Calculated properties

1. Ti3Te [P21/m, monoclinic]: r²SCAN shear modulus 50.6 GPa, Young's modulus 130 GPa, Poisson ratio 0.28, density 6.02 g/cm³, hydrostatic bulk modulus 97.8 GPa, universal anisotropy index 1.3
2. Cr3Rh [Pm-3n, cubic]: r²SCAN wavelength (dip in reflectance) 410 nm, reflectance (dip in reflectance) 57 %
3. Pr2Pd2Cd [P4/mbm, tetragonal]: r²SCAN states at the Fermi level 0.60 per eV per atom
4. ScTe5 [Cmcm, orthorhombic]: r²SCAN+rVV10 volume 33.5 Å³/atom
5. Y2Cu5Ga3 [Ibam, orthorhombic]: r²SCAN electrons per atom (filled shells, Ga 4p) 2.7, band centre from the Fermi level (filled shells, Ga 4p) -2.74 eV
6. Ba4Pd3Pt [Pmm2]: r²SCAN energy of formation -0.65 eV/atom
7. Ba2OBr2 [Ibam]: r²SCAN r2SCAN gap without the coupling 3.53 eV
8. Ba12Au6Al [Im-3, cubic]: r²SCAN mean Bader charge (Ba) 0.94 e, mean Bader charge (Au) -1.39 e, mean Bader charge (Al) -2.19 e
9. KAuH3 [I4/mmm]: r²SCAN nearest neighbours (Au–H) 1.65 Å, nearest neighbours (K–H) 2.96 Å
10. BaLaNi2P2 [P-3m1, trigonal]: r²SCAN plasma frequency 3.52 eV, rms Fermi velocity 5.33 ×10⁵ m/s, resistivity times mean free path 21.6 ×10⁻¹⁶ Ω m², lowest plasma frequency 1.30 eV, highest plasma frequency 4.21 eV, resistivity times mean free path along best axis 15.1 ×10⁻¹⁶ Ω m²
11. Pd14CuAs [Amm2]: r²SCAN mean Bader charge (Pd) -0.04 e, mean Bader charge (Cu) 0.31 e, mean Bader charge (As) 0.24 e
12. AgTiWO6 [C2/c, monoclinic]: r²SCAN mean Bader basin volume (Ag) 15.4 Å³, mean Bader basin volume (Ti) 6.8 Å³, mean Bader basin volume (W) 8.7 Å³, mean Bader basin volume (O) 12.9 Å³
13. delafossite AgScO2 [R-3m, rhombohedral]: r²SCAN gap slope with pressure 8.6 meV/GPa, calculated gap slope with log volume -1.14 eV, calculated least direct gap slope with log volume 1.74 eV, hydrostatic bulk modulus 133 GPa
14. ErGa6 [P4/nbm]: r²SCAN colour CIELAB (L*) 85, colour CIELAB (a*) 2, colour CIELAB (b*) -2, colour CIELAB (C*) 3
15. Y2AgSb4 [P-4m2, tetragonal]: r²SCAN+rVV10 electrons per atom (filled shells, Sb 5p) 3.6, band centre from the Fermi level (filled shells, Sb 5p) -2.63 eV
16. K2HfSnS4 [P2/m, monoclinic]: r²SCAN+rVV10 nearest neighbours (Hf–S) 2.54 Å, nearest neighbours (Sn–S) 2.82 Å, nearest neighbours (K–S) 3.05 Å
17. Mn3AsO8 [P63mc, hexagonal]: HSE06 sizes of the largest moments within atomic spheres (Mn) 2.96 μB
18. TiCoNiSn [F-43m, cubic]: r²SCAN absorption of a small sphere in water (400 to 700 nm) 9.9 μm²/μm³, absorption of a small sphere in water (700 to 1350 nm) 5.9 μm²/μm³
19. Ba2NiCuSb2 [P-6m2, hexagonal]: r²SCAN+rVV10 electrons per atom (filled shells, Ba 5p) 6.0, band centre from the Fermi level (filled shells, Ba 5p) -13.53 eV, electrons per atom (filled shells, Ni 3d) 9.0, band centre from the Fermi level (filled shells, Ni 3d) -1.05 eV, electrons per atom (filled shells, Cu 3d) 9.8, band centre from the Fermi level (filled shells, Cu 3d) -2.84 eV
20. Hf4Zr3In [Immm]: r²SCAN energy of formation -0.10 eV/atom
21. NaV(SO4)2 [C2/m, monoclinic]: r²SCAN+U shifted to the HSE06 gap onset of direct absorption at 1 per μm 3.76 eV, calculated onset above band gap 0.55 eV, onset of direct absorption at 10 per μm 4.81 eV, direct absorption at 589 nm 0.00 per μm, efficiency of an ideal solar cell 0.5 μm thick by direct absorption 0.2 %
22. Ta2NiSi2 [C2/m]: r²SCAN nearest neighbours (Ni–Si) 2.21 Å, nearest neighbours (Ta–Si) 2.60 Å
23. K2AgNbS4 [Fddd, orthorhombic]: r²SCAN+rVV10 electron density of states mass 4.2 m_e, effective density of conduction states at 300 K 2.2e+20 per cm³, distance to the next conduction band 0.00 eV, hole mass 1.6 m_e, hole density of states mass 2.6 m_e, effective density of valence states at 300 K 1.1e+20 per cm³
24. Tm3CuSiS7 [P63, hexagonal]: r²SCAN electron density of states mass 1.2 m_e, effective density of conduction states at 300 K 3.5e+19 per cm³, distance to the next conduction band 0.49 eV, hole mass 1.3 m_e, hole density of states mass 2.1 m_e, effective density of valence states at 300 K 7.8e+19 per cm³